First-principles data

Compound; Case; Functional; Remark; Quadrupole coupling C_Q of ⁶⁷Zn [MHz]; Field-gradient asymmetry η
a-In–Ga–Zn–O with cation ratio In:Ga:Zn = 1:3:6; "Zn atom (bonded to 3 O; to 4 O without the defect; 1.62 Å from the defect) at an O vacancy (charge 0; the missing O was bonded to 1 Ga and 3 Zn; nearest metals Ga at 1.6 Å, Zn at 1.6 Å, Zn at 1.9 Å, Zn at 2.5 Å and Zn at 3.3 Å)"; DFT-r2SCAN; "such values missed their lab check; a learned potential made the glass"; 14.4; 0.54